monoclinic CsPu$_{2}$Br$_{6}$ in C2/m, monoclinic by r2SCAN+rVV10 → energy of formation -1.95 eV/atom
InS in R-3m by r2SCAN+rVV10 → elastic constant (C11) 79.1 GPa, elastic constant (C12) 28.9 GPa, elastic constant (C13) 14.0 GPa, elastic constant (C33) 37.4 GPa, elastic constant (C44) 10.9 GPa, elastic constant (C14) 0.7 GPa
orthorhombic KAl(NH$_{2}$)$_{4}$ in C222$_{1}$, orthorhombic by r2SCAN with spin–orbit coupling → valence spin splitting 0.00 meV, conduction spin splitting 0.00 meV
monoclinic RbSnPSe$_{4}$ in P2$_{1}$/m, monoclinic by r2SCAN+rVV10 → energy above hull 43 meV/atom, cohesive energy 3.26 eV/atom, density 4.48 g/cm³, formation energy with spin-orbit coupling -0.587 eV/atom
rhombohedral LiTb$_{2}$FeO$_{6}$ in R$\bar{3}$, rhombohedral by r2SCAN+U (remark: 4f levels left out) → computed least direct gap 1.79 eV
rhombohedral Rh$_{4}$Sb$_{3}$Te$_{5}$ in R3, rhombohedral by DFT (r2SCAN) → nearest neighbours (Rh–Sb) 2.65 Å, nearest neighbours (Rh–Te) 2.66 Å
C10H30N4NiO6 in P-1 by r2SCAN+rVV10 → magnetisation 0.059 T
Sc5Mn2Al4 in Pbam by DFT (r2SCAN) → magnetisation 0.34 T, spin polarisation at Fermi level -18 %
tetragonal BaPdGa$_{2}$Ge in I4mm, tetragonal by DFT (r2SCAN) → interband ε2 (0.5 eV) 45, interband ε2 (0.75 eV) 22, interband ε2 (1 eV) 14, interband ε2 (1.25 eV) 15, interband ε2 (1.5 eV) 18, interband ε2 (2 eV) 20
hexagonal Mn$_{4}$NiAuN$_{2}$ in P$\bar{6}$m2, hexagonal by DFT (r2SCAN) → largest spin moment within a sphere 3.28 μB, best other order less best altermagnet -247 meV per magnetic atom
orthorhombic LaGd$_{2}$Mg$_{3}$CdIn$_{2}$ in Amm2, orthorhombic by DFT (r2SCAN) → resistivity times mean free path along worst axis 97.7 ×10⁻¹⁶ Ω m²
monoclinic BaAgSnTe$_{3}$ in P2$_{1}$/m, monoclinic by r2SCAN+rVV10 → field gradient Vzz (Ag) 2.15 ×10²¹ V/m², field gradient's asymmetry (Ag) 0.43, field gradient Vzz (Ba) 3.91 ×10²¹ V/m², field gradient's asymmetry (Ba) 0.33, quadrupole coupling size (Ba) 22.3 MHz, highest NQR line (Ba) 11.4 MHz